Simulation summary

formula; space group; case; functional; remark; result
m-HfO2; -; Au incorporated on the Hf sublattice, spin state with total moment 0 μB for defect charge +1 and 1 μB for defect charge 0, metastable form of the defect at charge 0; DD-r²SCAN; "one charge is never the lowest (negative U); such values missed their lab check"; "vertical emission energy if radiative (electron capture at charge +1) 3.20 eV; vertical photoionization energy (electron release from charge 0) 5.86 eV"
β-N4Si3; -; Si on the N site, on N bonded to 3 Si at 1.74 Å on average, magnetization 1 μB per cell at charge 0 and 0 μB per cell at charge -1, not the lowest-energy form at charge 0; DD-r²SCAN; "one charge is never the lowest (negative U); such values missed their lab check"; "vertical emission energy if radiative (electron capture at charge 0) 2.60 eV; vertical photoionization energy (electron release from charge -1) 4.81 eV; vertical emission energy if radiative (hole capture at charge -1) 2.14 eV; vertical photoionization energy (hole release from charge 0) 4.35 eV"
4H-SiC; P63mc; P on Si's site next to interstitial H, on the hexagonal site of Si, net spin 1 μB at charge +1 and 0 μB at charge 0, in a metastable form at charge 0; DD-r²SCAN; "one charge is never the lowest (negative U); such values missed their lab check"; "vertical emission energy if radiative (electron capture at charge +1) 1.36 eV; vertical photoionization energy (electron release from charge 0) 2.49 eV; vertical emission energy if radiative (hole capture at charge 0) 1.01 eV; vertical photoionization energy (hole release from charge +1) 2.14 eV"
quartz (O2Si); P3_221; F interstitial next to the H interstitial, net magnetization 1 μB (q = -1), 0 μB (q = -2); HISS; "one charge is never the lowest (negative U); the pair isn't bound at some charges; such values missed their lab check"; "vertical emission energy if radiative (electron capture at charge -1) 0.18 eV; vertical photoionization energy (electron release from charge -2) 5.15 eV; vertical emission energy if radiative (hole capture at charge -2) 3.82 eV; vertical photoionization energy (hole release from charge -1) 8.80 eV"
monoclinic O2Zr; P2_1/c; F interstitial, spin state with total moment 2 μB for defect charge +1 and 1 μB for defect charge 0, metastable form of the defect at charge +1; HISS; "the same atoms are lower as another defect; such values missed their lab check"; vertical emission energy if radiative (electron capture at charge +1) 3.96 eV
Ge-I; -; vanadium interstitial, net magnetization 3 μB (q = +2), 4 μB (q = +1); HISS; such values missed their lab check; "vertical emission energy if radiative (electron capture at charge +2) 0.58 eV; vertical photoionization energy (electron release from charge +1) 0.62 eV; vertical emission energy if radiative (hole capture at charge +1) 0.45 eV; vertical photoionization energy (hole release from charge +2) 0.49 eV"
zinc-blende Si0.5Ge0.5; -; Ge interstitial, ordered alloy, total magnetic moment 1 μB for q = +1 and 0 μB for q = 0, metastable configuration for q = +1; hybrid DFT (HSE06); "one charge is never the lowest (negative U); the same atoms are lower as another defect; such energies were too low in their lab check"; "vertical emission energy if radiative (electron capture at charge +1) 0.54 eV; vertical photoionization energy (hole release from charge +1) 0.55 eV"
diamond cubic Si; Fd-3m; Ta interstitial, net magnetization 3 μB (q = +2), 2 μB (q = +1); hybrid DFT (HSE06); "the spin is unsure; such energies were too low in their lab check"; "vertical emission energy if radiative (electron capture at charge +2) 0.79 eV; vertical photoionization energy (electron release from charge +1) 0.95 eV; vertical emission energy if radiative (hole capture at charge +1) 0.19 eV; vertical photoionization energy (hole release from charge +2) 0.35 eV"
monoclinic Ga2O3; -; Ag incorporated on the Ga sublattice, on Ga bonded to 6 O at 2.00 Å on average, magnetization 2 μB per cell at charge 0 and 1 μB per cell at charge -1; HISS; "the host also self-traps holes; such values missed their lab check"; "vertical emission energy if radiative (hole capture at charge -1) 1.58 eV; vertical photoionization energy (hole release from charge 0) 3.80 eV"
wurtzite AlN; P63mc; Si on N's site, net spin 2 μB at charge +3 and 3 μB at charge +2; hybrid DFT (HSE06); "one charge is never the lowest (negative U); the spin is unsure; a lower electronic state was found; such energies were too low in their lab check"; "vertical emission energy if radiative (electron capture at charge +3) 1.88 eV; vertical photoionization energy (hole release from charge +3) 3.71 eV"
alpha-Al2O3; R-3c; Pd incorporated on the Al sublattice, net magnetization 1 μB (q = -2), 0 μB (q = -3); HISS; such values missed their lab check; "vertical emission energy if radiative (electron capture at charge -2) 0.09 eV; vertical photoionization energy (electron release from charge -3) 3.45 eV; vertical emission energy if radiative (hole capture at charge -3) 5.99 eV; vertical photoionization energy (hole release from charge -2) 9.35 eV"
wurtzite GaN; P63mc; Cd on Ga's site next to Si on Ga's site, net spin 1 μB at charge +1 and 0 μB at charge 0; hybrid DFT (HSE06); such energies were too low in their lab check; "vertical emission energy if radiative (electron capture at charge +1) 2.64 eV; vertical photoionization energy (hole release from charge +1) 0.58 eV"
GaInO4Zn; P2/m; Sn incorporated on the Ga sublattice next to the H interstitial, ordered-cation model, N↑ − N↓ equivalent to 1 μB at q = +1 and 0 μB at q = 0, q = +1 not in its lowest-energy configuration but a metastable one; HISS; "one charge is never the lowest (negative U); the pair isn't bound at some charges; such values missed their lab check"; "vertical emission energy if radiative (electron capture at charge +1) 0.27 eV; vertical photoionization energy (electron release from charge 0) 3.65 eV; vertical emission energy if radiative (hole capture at charge 0) 0.39 eV; vertical photoionization energy (hole release from charge +1) 3.77 eV"
diamond (C); -; Al on a lattice site, net magnetization 1 μB (q = 0), 0 μB (q = -1); hybrid DFT (HSE06); such energies were too low in their lab check; "vertical emission energy if radiative (electron capture at charge 0) 4.15 eV; vertical photoionization energy (electron release from charge -1) 4.59 eV; vertical emission energy if radiative (hole capture at charge -1) 0.70 eV; vertical photoionization energy (hole release from charge 0) 1.15 eV"
hexagonal La2O3; P-3m1; Zn on La's site, net spin 1 μB at charge 0 and 0 μB at charge -1; DD-r²SCAN; "the same atoms are lower as another defect; such values missed their lab check"; "vertical emission energy if radiative (electron capture at charge 0) 3.53 eV; vertical photoionization energy (electron release from charge -1) 5.78 eV"
HfZrO4; Pc; Pt on Hf's site, net spin 0 μB at charge -2 and 1 μB at charge -3, in a metastable form at charge -2; hybrid DFT (HSE06); "it has rearranged away from the named sites; one charge is never the lowest (negative U); the host also self-traps holes; such energies were too low in their lab check"; vertical emission energy if radiative (hole capture at charge -3) 2.36 eV